Computed values

CH* on O-precovered Rh(111), 11.9 O nm⁻² (A = 1.01 nm²) was studied in r²SCAN+rVV10//rev-vdW-DF2 (remark: the same calculation in rev-vdW-DF2 missed its lab check on clean surfaces; the slab's lower magnetic state isn't used), where its formation energy w.r.t. CH₄(g) + H₂(g) equals 1.54 eV and its coverage-induced change in adsorption energy from the clean surface (positive if weaker) equals 0.95 eV.